First-principles data

Pt2GeSi [Pmn21], at 5 GPa by GGA-PBE → volume 15.6 Å^3/atom
galena (lead(II) sulfide), uniaxially strained by +2.4% along [001] by r²SCAN → ρ_calc 7.342 g cm⁻³, ⟨dNN⟩ 2.976 Å, shortest bond length from Pb to its first coordination sphere 2.976 Å, longest center-to-vertex distance in the Pb coordination polyhedron 3.055 Å, average strain perpendicular to the loading direction -0.262 % [measured: unstrained PbS (Fm-3m): density = 7.59 g/cm³ (298 K)]
MnNbO2S2 [Pm, no. 6], under an applied pressure of 8 GPa by rSCAN → net magnetization 0.59 μB/atom
PdAu [R-3m, no. 166], (0001) plane strained biaxially by +0.8% by GGA-PBEsol → cell length a 2.840 Å, lattice parameter c 13.62 Å, ρ_calc 15.89 g cm⁻³, ⟨dNN⟩ 2.800 Å, shortest bond length from Pd to its first coordination sphere 2.800 Å, longest center-to-vertex distance in the Pd coordination polyhedron 2.840 Å
HfTi3Si4 [Pmmm, no. 47] by GGA-PBE (remark: doubtful: it includes the strain energy of another functional's geometry) → formation energy -0.48 eV atom⁻¹
ScInSi2O7 [C2/m, no. 12] by GGA-PBE → volume 12.1 Å^3/atom
hexagonal yttria [P-3m1, no. 164], under an applied pressure of 5 GPa by GGA-PBE → cell length a 3.642 Å, lattice parameter c 5.786 Å, ρ_calc 5.642 g cm⁻³, ⟨dNN⟩ 2.260 Å, shortest bond length from Y to its first coordination sphere 2.188 Å, longest center-to-vertex distance in the Y coordination polyhedron 2.546 Å [measured: Y2O3 (Ia-3) at ambient pressure: density = 5.01 g/cm³ (theoretical density)]
Ni4CuAl3 [P4/mmm, no. 123] by GGA-PBEsol → volume 11.5 Å^3/atom
CsCu2I3 [Cmcm, no. 63], (010) plane strained biaxially by +0.75% by GGA-PBEsol → harmonic mean of the directional hole effective masses 1.097 m_e, ΔE vs. the undeformed cell 0.323 meV/atom, direction-averaged in-plane stress σip (positive for tension) 0.214 GPa
MoC [F-43m], on the lattice of TaC by GGA-PBE → theoretical band gap Eg 0.00 eV [measured: unstrained MoC (NaCl type, Fm-3m): band gap = 0 eV (a metal, no gap)]
rock-salt niobium monocarbide, -4.5% biaxial strain parallel to (111), zero out-of-plane strain by MACE-MPA-0 (machine-learned potential) (remark: without LO-TO splitting) → top zone-centre optical mode 553 cm^-1 [measured: unstrained NbC (Fm-3m): zone-centre TO phonon = 17 THz (zone-centre optical mode, TO and LO not distinguished)]
TiW [Cmmm, no. 65] by PET-OMat-S (machine-learned potential) → formation energy -0.01 eV atom⁻¹
Ta [Im-3m] by r²SCAN → elastic stiffness coefficient c44 73.66 GPa [measured: C44 = 82 GPa (bcc, 300 K, adiabatic)]
CdMg [P-6m2, no. 187] by r²SCAN → mean density of states in a window of roughly ±0.2 eV centred on EF 0.287 states/eV per atom
brookite (titanium dioxide), (001) plane strained biaxially by +0.5% by GGA-PBEsol → me* 1.53 m_e [measured: unstrained TiO2 (anatase, I41/amd): electron mass = 1 m_e (smallest effective mass, slightly oxygen-deficient)]
Al4As2NSb [Pm, no. 6] by GGA-PBE → ρ_calc 3.939 g cm⁻³, ⟨dNN⟩ 2.224 Å, cell length a 5.434 Å, unit-cell parameter b 3.844 Å, lattice parameter c 7.941 Å, β (conventional cell) 90.26 degrees
VMoCo2Si2 [P-4m2, no. 115], under an applied pressure of 3 GPa by GGA-PBE → theoretical band gap Eg 0.00 eV
K3W4O12 [Im-3m, no. 229] by PET-OMAD-S (machine-learned potential) → min. optical phonon freq. at Γ (imag. as negative) 77.40 cm^-1
GaAl2N3 [Cm, no. 8], Cm atomic arrangement with 44% mixed pairs by PET-OMat-S (machine-learned potential) → formation energy -1.15 eV atom⁻¹
Sr2WMoO6 [Fm-3m, no. 225] by LAK → mean density of states in a window of roughly ±0.2 eV centred on EF 0.157 states/eV per atom, maximum local spin moment 2.043 μB
TiWTe8 [P422, no. 89], (001) plane strained biaxially by -2.4% by GGA-PBEsol → direction-averaged in-plane stress σip (positive for tension) -3.233 GPa
Mg2Cu2SiGeO8 [Imm2], +2.4% biaxial strain in the (100) plane by GGA-PBEsol → mean density of states in a window of roughly ±0.4 eV centred on EF 0.323 states/eV per atom, spin polarization near EF -73.23 %, maximum local spin moment 0.584 μB, direction-averaged in-plane stress σip (positive for tension) 7.384 GPa
Sc2Pd2Pb [P4/mbm, no. 127] by r²SCAN → theoretical band gap Eg 0.00 eV
EuPbTi2O6 [P4/mmm, no. 123] by MACE-MPA-0 (machine-learned potential) → min. optical phonon freq. at Γ (imag. as negative) -96.16 cm^-1